With r2SCAN, we obtain for ZrTi₃Si₄O₁₆ (space group C2, No. 5) a density of 4.571 g/cm³, a mean nearest-neighbor separation of 1.713 Å, a cell parameter a of 6.521 Å, a lattice parameter b of 10.30 Å, a c of 6.523 Å and a β angle of the conventional unit cell of 90.00 °. Calculations on MnRuRh₂Ga₂ (space group Cm, No. 8) with r2SCAN yield a density of 10.23 g/cm³, a mean nearest-neighbor separation of 2.578 Å, a cell parameter a of 8.480 Å, a lattice parameter b of 6.030 Å, a c of 6.704 Å and a β angle of the conventional unit cell of 108.3 °. With HSE06, we obtain for SrCaY₄O₈ (space group F4̄3m, No. 216) a density of 4.480 g/cm³, a mean nearest-neighbor separation of 2.286 Å, a cell parameter a of 9.677 Å, a mean Sr–neighbor distance (4 nearest neighbors) of 2.385 Å and a mean Ca–neighbor distance (4 nearest neighbors) of 2.317 Å. With HSE06, we obtain for Li₄Sr₄Bi₃Sb (space group I4mm, No. 107) a density of 5.403 g/cm³, a mean nearest-neighbor separation of 3.069 Å, a cell parameter a of 6.795 Å, a c of 15.00 Å, a mean Bi–neighbor distance (4 nearest neighbors) of 2.936 Å and a mean Sb–neighbor distance (4 nearest neighbors) of 2.892 Å. With r2SCAN, we obtain for vacancy-ordered double perovskite rubidium hexachlorostannate (space group Fm3̄m, No. 225) a density of 3.162 g/cm³, a mean nearest-neighbor separation of 2.704 Å, a cell parameter a of 10.18 Å and a mean nearest-neighbour distance of Cl of 2.448 Å. In the lab, Rb2SnCl6 (Fm-3m) shows a = 10.12 Å (K2PtCl6 type (J11)). Calculations on Ru3Co4Rh (space group Pmm2) with r2SCAN yield a density of 10.80 g/cm³, a mean nearest-neighbor separation of 2.555 Å, a cell parameter a of 2.652 Å, a lattice parameter b of 4.167 Å, a c of 8.929 Å and a mean Rh–neighbor distance (12 nearest neighbors) of 2.577 Å. With r2SCAN, we obtain for Ta₅VN₁₀ (space group Amm2, No. 38) a density of 9.119 g/cm³, a mean nearest-neighbor separation of 1.980 Å, a cell parameter a of 10.13 Å, a lattice parameter b of 3.862 Å, a c of 10.20 Å and a mean Ta–neighbor distance (6 nearest neighbors) of 2.084 Å. With r2SCAN, we obtain for Cu₁₂AlGe₃ (space group Im3̄m, No. 229) a density of 8.483 g/cm³, a mean nearest-neighbor separation of 2.584 Å, a cell parameter a of 7.334 Å, a mean Ge–neighbor distance (12 nearest neighbors) of 2.596 Å and a mean Al–neighbor distance (12 nearest neighbors) of 2.582 Å. Calculations on Ta₅WAs₆ (space group Amm2, No. 38) with r2SCAN yield a density of 12.68 g/cm³, a mean nearest-neighbor separation of 2.593 Å, a cell parameter a of 12.49 Å, a lattice parameter b of 3.451 Å, a c of 9.348 Å and a mean W–neighbor distance (5 nearest neighbors) of 2.602 Å. With r2SCAN, we obtain for Zr₂ScRhCu₂Al₃ (space group Amm2, No. 38) a density of 5.909 g/cm³, a mean nearest-neighbor separation of 2.591 Å, a cell parameter a of 4.098 Å, a lattice parameter b of 11.23 Å, a c of 6.573 Å and a mean Zr–neighbor distance (15 nearest neighbors) of 3.081 Å. With PBEsol, we obtain for Sr₂Ag₃Au₃Ga₈ (space group Immm, No. 71) a density of 8.386 g/cm³, a mean nearest-neighbor separation of 2.714 Å, a cell parameter a of 6.150 Å, a lattice parameter b of 6.167 Å, a c of 17.20 Å and a mean Ag–neighbor distance (5 nearest neighbors) of 2.644 Å. Calculations on Zn₃CuSn₃SiP₈ (space group C2, No. 5) with r2SCAN yield a density of 4.361 g/cm³, a mean nearest-neighbor separation of 2.341 Å, a cell parameter a of 7.865 Å, a lattice parameter b of 11.03 Å, a c of 7.827 Å and a β angle of the conventional unit cell of 90.07 °. Calculations on Pd3PtZnCd (space group I4/mmm) with r2SCAN yield a density of 12.52 g/cm³, a mean nearest-neighbor separation of 2.717 Å, a cell parameter a of 4.073 Å, a c of 22.13 Å, a mean Zn–neighbor distance (12 nearest neighbors) of 2.777 Å and a mean Cd–neighbor distance (12 nearest neighbors) of 2.777 Å. With PBEsol, we obtain for PbBrI (space group P6̄2m, No. 189) a density of 7.391 g/cm³, a mean nearest-neighbor separation of 3.217 Å, a cell parameter a of 8.258 Å, a c of 4.724 Å and a mean Pb–neighbor distance (9 nearest neighbors) of 3.302 Å. With r2SCAN, we obtain for Ti₃FeCoIr (space group I4/mmm, No. 139) a density of 8.975 g/cm³, a mean nearest-neighbor separation of 2.604 Å, a cell parameter a of 4.284 Å, a c of 18.17 Å, a mean Ir–neighbor distance (13 nearest neighbors) of 2.792 Å and a mean Co–neighbor distance (13 nearest neighbors) of 2.791 Å. With PBEsol, we obtain for FeInGaSe₄ (space group I4̄, No. 82) a density of 5.293 g/cm³, a mean nearest-neighbor separation of 2.431 Å, a mean In–neighbor distance (4 nearest neighbors) of 2.612 Å and a mean Ga–neighbor distance (4 nearest neighbors) of 2.434 Å. With HSE06+D3, we obtain for Te4O4Se3S (space group Cm) a density of 5.566 g/cm³, a mean nearest-neighbor separation of 2.127 Å, a cell parameter a of 8.875 Å, a lattice parameter b of 7.251 Å, a c of 8.545 Å and a β angle of the conventional unit cell of 113.8 °. With PBEsol, we obtain for CuAg5Sn2Sb2 (space group Pm) a density of 8.941 g/cm³, a mean nearest-neighbor separation of 2.771 Å, a cell parameter a of 5.716 Å, a lattice parameter b of 4.233 Å, a c of 8.483 Å and a β angle of the conventional unit cell of 101.3 °. Calculations on Al2Ga2Se3S2 (space group Cm) with r2SCAN yield a density of 4.540 g/cm³, a mean nearest-neighbor separation of 2.499 Å, a cell parameter a of 12.72 Å, a lattice parameter b of 3.662 Å, a c of 9.157 Å and a β angle of the conventional unit cell of 122.0 °. With HSE06, we obtain for Sr5Ta4O15 (space group P-3m1) a density of 7.252 g/cm³, a mean nearest-neighbor separation of 2.053 Å, a cell parameter a of 5.662 Å, a c of 11.56 Å and a mean Sr–neighbor distance (9 nearest neighbors) of 2.762 Å. When it is measured, a = 5.67, c = 11.42 Å (Ba5Ta4O15 type). Calculations on Fe₂Sb₂SeS (space group P1̄, No. 2) with HSE06 yield a density of 7.658 g/cm³, a mean nearest-neighbor separation of 2.342 Å, a cell parameter a of 6.008 Å, a lattice parameter b of 6.047 Å, a c of 6.052 Å and a mean Se–neighbor distance (3 nearest neighbors) of 2.312 Å. Calculations on CsRbK2Lu4P4O2 (space group Amm2) with HSE06 yield a density of 5.329 g/cm³, a mean nearest-neighbor separation of 2.695 Å, a cell parameter a of 6.406 Å, a lattice parameter b of 6.407 Å, a c of 17.50 Å and a mean Rb–neighbor distance (14 nearest neighbors) of 3.789 Å. Calculations on Pd8Cd5Au3Bi2 (space group Cm) with PBEsol yield a density of 12.88 g/cm³, a mean nearest-neighbor separation of 2.812 Å, a cell parameter a of 9.715 Å, a lattice parameter b of 9.140 Å, a c of 7.658 Å and a β angle of the conventional unit cell of 113.3 °. With r2SCAN, we obtain for Y4Ru4Ga (space group C2/m) a density of 7.175 g/cm³, a mean nearest-neighbor separation of 2.655 Å, a cell parameter a of 10.21 Å, a lattice parameter b of 4.306 Å, a c of 9.260 Å and a β angle of the conventional unit cell of 109.4 °. Calculations on Ba₃PbCu₄Te₈ (space group I4mm, No. 107) with r2SCAN yield a density of 6.407 g/cm³, a mean nearest-neighbor separation of 2.798 Å, a cell parameter a of 6.890 Å, a c of 20.68 Å, a mean Ba–neighbor distance (14 nearest neighbors) of 3.788 Å and a mean Pb–neighbor distance (14 nearest neighbors) of 4.015 Å. Calculations on Sn3Ge3Cl16 (space group P1) with r2SCAN+rVV10 yield a density of 3.313 g/cm³, a mean nearest-neighbor separation of 2.356 Å, a cell parameter a of 6.329 Å, a lattice parameter b of 6.951 Å, a c of 13.18 Å and a mean Sn–neighbor distance (3 nearest neighbors) of 2.635 Å. With PBEsol, we obtain for Sr₂UCoO₆ (space group Fm3̄m, No. 225) (remark: doubtful) a density of 7.023 g/cm³, a mean nearest-neighbor separation of 2.179 Å, a cell parameter a of 8.130 Å and a mean Sr–neighbor distance (12 nearest neighbors) of 2.875 Å. With PBEsol, we obtain for HgZn2CdS4 (space group Pm) a density of 5.381 g/cm³, a mean nearest-neighbor separation of 2.372 Å, a cell parameter a of 6.831 Å, a lattice parameter b of 3.950 Å, a c of 6.925 Å and a β angle of the conventional unit cell of 109.2 °. With r2SCAN, we obtain for Ga₄B₂P₄SbAs (space group C222, No. 21) a density of 4.594 g/cm³, a mean nearest-neighbor separation of 2.251 Å, a cell parameter a of 5.245 Å, a lattice parameter b of 16.33 Å, a c of 5.242 Å and a mean As–neighbor distance (4 nearest neighbors) of 2.396 Å. With r2SCAN, we obtain for ordered Ta₀.₇₅Nb₀.₂₅Zn (space group I4mm, No. 107) a density of 11.21 g/cm³, a mean nearest-neighbor separation of 2.756 Å, a cell parameter a of 4.829 Å, a c of 11.40 Å, a mean Ta–neighbor distance (10 nearest neighbors) of 2.808 Å and a mean Nb–neighbor distance (10 nearest neighbors) of 2.812 Å. Calculations on Ta₂RuNi₅ (space group Cmmm, No. 65) with r2SCAN yield a density of 12.61 g/cm³, a mean nearest-neighbor separation of 2.573 Å, a cell parameter a of 7.310 Å, a lattice parameter b of 7.500 Å, a c of 3.634 Å and a mean Ni–neighbor distance (12 nearest neighbors) of 2.599 Å. With r2SCAN, we obtain for WNiRu₃ (space group Cm, No. 8) a density of 13.44 g/cm³, a mean nearest-neighbor separation of 2.597 Å, a cell parameter a of 8.412 Å, a lattice parameter b of 3.770 Å, a c of 5.965 Å and a β angle of the conventional unit cell of 134.5 °.